Simulation summary

According to HSEsol, CsHgSb in P-6m2 has a volumetric mass density of 6.44 g/cm³.
At the r²SCAN level, Al1 V4 in I4/mmm, No. 139 shows a volumetric mass density of 5.43 g/cm³, an energy relative to competing phases of 15 meV per atom, a cohesive energy (E_coh) of 4.66 eV per atom and an electronic DOS g(E_F) of 0.59 per eV per atom.
At the GGA-PBE level, CsCr3Se3 in P63/m shows a volumetric mass density of 5.17 g/cm³, an energy relative to competing phases of -87 meV per atom, a cohesive energy (E_coh) of 3.68 eV per atom and an electronic DOS g(E_F) of 0.15 per eV per atom.
According to r²SCAN+rVV10, YTaBr8 in I-4 has a volumetric mass density of 5.52 g/cm³ and a cohesive energy (E_coh) of 3.78 eV per atom.
At the r²SCAN level, Ca2 La2 Sn3 in I2_13, No. 199 shows a volumetric mass density of 5.16 g/cm³, a cohesive energy (E_coh) of 3.87 eV per atom and an electronic DOS g(E_F) of 0.80 per eV per atom.
At the r²SCAN level, Al3 Mo1 in C2/m, No. 12 shows a volumetric mass density of 4.91 g/cm³, an energy relative to competing phases of -5 meV per atom, a cohesive energy (E_coh) of 4.46 eV per atom and an electronic DOS g(E_F) of 0.02 per eV per atom.
According to r²SCAN, Ag2 Cs4 Te3 in I-4, No. 82 has a volumetric mass density of 4.62 g/cm³, an energy relative to competing phases of 24 meV per atom and a cohesive energy (E_coh) of 2.59 eV per atom.
According to r²SCAN, Ca2IrSi2 in C2/c has a volumetric mass density of 5.40 g/cm³, a cohesive energy (E_coh) of 4.86 eV per atom and an electronic DOS g(E_F) of 0.309 per eV per atom.
At the r²SCAN level, Cs1 H1 Se1 in I4/m, No. 87 shows a volumetric mass density of 4.07 g/cm³, an energy relative to competing phases of -103 meV per atom and a cohesive energy (E_coh) of 2.72 eV per atom.
According to r²SCAN, orthorhombic CoTe2 has a volumetric mass density of 7.77 g/cm³, a cohesive energy (E_coh) of 3.26 eV per atom and an electronic DOS g(E_F) of 0.25 per eV per atom. Experiment gives it a density of 8 g/cm³ (marcasite, from X-ray cell) and a cohesive energy of 3.1 eV per atom (marcasite, atomization enthalpy at 298 K, emf cell).
At the GGA-PBE level, Al7 Fe4 Ti5 in P4mm, No. 99 shows a volumetric mass density of 4.72 g/cm³, a cohesive energy (E_coh) of 4.77 eV per atom and an electronic DOS g(E_F) of 0.63 per eV per atom.
According to GGA-PBE, B2 Re1 Ta2 in P4/mbm, No. 127 (no spin) has a volumetric mass density of 15.70 g/cm³, a cohesive energy (E_coh) of 8.02 eV per atom and an electronic DOS g(E_F) of 0.33 per eV per atom.
According to r²SCAN, Cs2NiF6 in Fm-3m has a volumetric mass density of 4.14 g/cm³, an energy relative to competing phases of -119 meV per atom and a cohesive energy (E_coh) of 3.76 eV per atom.
According to r²SCAN+rVV10, Cl3 Cs1 Zn1 in Pm-3m, No. 221 has a volumetric mass density of 4.11 g/cm³, an energy relative to competing phases of 46 meV per atom and a cohesive energy (E_coh) of 3.09 eV per atom.
At the r²SCAN level, TlSe-type TlInTe2 shows a volumetric mass density of 6.99 g/cm³, an energy relative to competing phases of -76 meV per atom and a cohesive energy (E_coh) of 2.75 eV per atom.
According to r²SCAN+U, CuTi2O5 in Cc has a volumetric mass density of 4.85 g/cm³ and an energy relative to competing phases of 88 meV per atom.